DFT results

GGA-PBEsol gives C substituting for Si at the coincidence interface of B20 CoSi(001) with bcc Ta(110) (one solute atom per 1.15 nm², matched at 6:15 surface cells, rotated by 1°, Ta strained by 2.7% and -3.2%) (remark: not checked against measurements; an idealized interface, with no sites tried inside the Ta; a lower structure may exist; a lower, rearranged form isn't counted; the interface was relaxed in a higher electronic state) a solute segregation energy to the energetically preferred site from a substitutional site in bulk CoSi (negative if bound) of -2.77 eV.